DFT results

At the GGA-PBEsol level, Pt2CuAgGa4 [No. 6] shows a density of states within about 0.2 eV of the Fermi level of 0.283 states/eV per atom. At the LDA level, CrFe4Rh [No. 216] ((001) plane strained biaxially by +0.75%) (remark: doubtful) shows a density of states within about 0.2 eV of the Fermi level of 0.945 states/eV per atom, a spin polarisation near the Fermi level of 28.47 %, a largest spin moment on one atom of 1.571 μB, a magnetocrystalline anisotropy (positive for an easy axis) of -0.010 meV/atom, a magnetocrystalline anisotropy per volume (positive for an easy axis) of -0.139 MJ/m³ and an orbital moment of the most magnetic element of 0.012 μB. According to SOGGA11, ZnMn2CrO6 [No. 146] ((0001) plane strained biaxially by +0.75%) (remark: doubtful: the average over energy may be far from the value at the Fermi level itself, and can even change the other way) has a density of states within about 0.2 eV of the Fermi level of 0.294 states/eV per atom and a spin polarisation near the Fermi level of 82.93 %. At the GGA-PBEsol level, Ti5In4Ga [No. 123] (uniaxial ε_[110] = +3%, ε_⊥ = 0) shows a density of states within about 0.2 eV of the Fermi level of 0.853 states/eV per atom and a uniaxial stress, positive in tension of 4.805 GPa. According to HSE, ZrRuOsAl [No. 216] has a density of states within about 0.2 eV of the Fermi level of 0.656 states/eV per atom and a mean Fermi velocity of 4.801 10⁵ m/s. According to GGA-PBEsol, Mn6ZnSnN2 [No. 123] (uniaxially strained by +3% along [100]) has a density of states within about 0.2 eV of the Fermi level of 0.790 states/eV per atom, a spin polarisation near the Fermi level of -25.10 %, a largest spin moment on one atom of 1.162 μB, an energy relative to the unstrained cell of 11.20 meV/atom and a uniaxial stress, positive in tension of 10.54 GPa. According to HSE, rhenium triboride (ReB3) [No. 166] ((0001) plane strained biaxially by +3%) has a density of states within about 0.2 eV of the Fermi level of 0.256 states/eV per atom. According to GGA-PBEsol, VNi2Al [No. 123] has a density of states within about 0.2 eV of the Fermi level of 0.926 states/eV per atom and a mean Fermi velocity of 3.216 10⁵ m/s. According to r²SCAN, PdAuSn6 [No. 148] has a density of states within about 0.2 eV of the Fermi level of 0.406 states/eV per atom. According to revTPSS, Mg2Y3 [No. 123] (at 3 GPa) has a density of states within about 0.2 eV of the Fermi level of 1.279 states/eV per atom. According to SOGGA, CoIn4Cu5 [No. 156] has a density of states within about 0.2 eV of the Fermi level of 0.564 states/eV per atom and a largest spin moment on one atom of 1.344 μB. At the GGA-PBEsol level, Y3InN [No. 221] (in the Y3TiN lattice) (remark: doubtful: two programs disagree under PBEsol) shows a density of states within about 0.2 eV of the Fermi level of 0.377 states/eV per atom. According to HSE, Pt4Ni4Ga [No. 139] has a density of states within about 0.2 eV of the Fermi level of 0.378 states/eV per atom, a spin polarisation near the Fermi level of -44.75 % and a largest spin moment on one atom of 1.003 μB. At the WC level, Li3In [No. 139] (in the Pd3In lattice) shows a density of states within about 0.2 eV of the Fermi level of 0.363 states/eV per atom and a mean Fermi velocity of 8.555 10⁵ m/s. According to GGA-PBEsol, LaIr2Zn2 [I4/mmm] has a density of states within about 0.2 eV of the Fermi level of 0.447 states/eV per atom. According to WC, TiPt3Zn2 [No. 123] has a density of states within about 0.2 eV of the Fermi level of 0.566 states/eV per atom. At the HSE level, CuTl5 [No. 123] (in the CuIn5 lattice) (remark: doubtful) shows a density of states within about 0.2 eV of the Fermi level of 0.347 states/eV per atom. According to WC, VPd7 [No. 139] ((110) plane strained biaxially by +3%) (remark: doubtful: the average over energy may be far from the value at the Fermi level itself, and can even change the other way) has a density of states within about 0.2 eV of the Fermi level of 1.081 states/eV per atom. At the r²SCAN level, LiSc4Ir2 [No. 166] shows a density of states within about 0.2 eV of the Fermi level of 0.862 states/eV per atom, a shear modulus (Hill average) of 25.22 GPa, a Young's modulus (Hill average) of 70.06 GPa, an elastic constant C11 of 134.6 GPa, an elastic constant C12 of 84.91 GPa and an elastic constant C13 of 93.51 GPa. According to HISS, palladium monosilicide (PdSi) [No. 216] has a density of states within about 0.2 eV of the Fermi level of 0.353 states/eV per atom, a mean Fermi velocity of 12.28 10⁵ m/s and an energy relative to the Pnma structure of 663.3 meV/atom. According to HISS, YGeSi [No. 63] has a density of states within about 0.2 eV of the Fermi level of 0.325 states/eV per atom. At the vdW-DF-C09 level, In2NiAu3Sn3 [No. 156] shows a density of states within about 0.2 eV of the Fermi level of 0.460 states/eV per atom. At the r²SCAN level, Ti3MoAl2 [No. 123] (at 4 GPa) shows a density of states within about 0.2 eV of the Fermi level of 0.608 states/eV per atom. According to r²SCAN, PdCrSe4 [No. 10] has a density of states within about 0.2 eV of the Fermi level of 0.386 states/eV per atom, a spin polarisation near the Fermi level of 26.61 % and a largest spin moment on one atom of 2.962 μB. At the r²SCAN level, Pb4HgSeTe4 [I4mm] shows a density of states within about 0.2 eV of the Fermi level of 0.319 states/eV per atom. According to r²SCAN, CdPbP2 [No. 115] has a density of states within about 0.2 eV of the Fermi level of 0.071 states/eV per atom. According to AM05, Sc2Cu6Ge [No. 12] (uniaxially strained by +3% along [100]) has a density of states within about 0.2 eV of the Fermi level of 0.467 states/eV per atom. According to HSE, CuInOTe [No. 129] has a density of states within about 0.2 eV of the Fermi level of 0.213 states/eV per atom. At the r²SCAN level, La4NiPdN4 [No. 65] ((001) plane strained biaxially by +2.4%) (remark: doubtful: the average over energy may be far from the value at the Fermi level itself, and can even change the other way) shows a density of states within about 0.2 eV of the Fermi level of 0.161 states/eV per atom. At the rev-vdW-DF2 level, SbGaSeTe2 [No. 160] (at 4 GPa) shows a density of states within about 0.2 eV of the Fermi level of 0.235 states/eV per atom. At the r²SCAN level, Fe [Fm-3m] (+1.2% shear strain between [001] and [110]) shows a density of states within about 0.2 eV of the Fermi level of 0.781 states/eV per atom, a mean Fermi velocity of 4.029 10⁵ m/s, a spin polarisation near the Fermi level of -68.58 %, a largest spin moment on one atom of 2.561 μB and an energy relative to the unstrained cell of 296.8 meV/atom. Experiment gives unstrained Fe (γ (fcc)) an ordered moment of 0.7 μB (for Fe, precipitates in fcc copper, 1.5-4.6 K, neutron diffraction). At the LAK level, SrMg2Ni [Cmcm] (remark: doubtful: the k-mesh, or the interpolation on it, may be too coarse) shows a density of states within about 0.2 eV of the Fermi level of 0.694 states/eV per atom.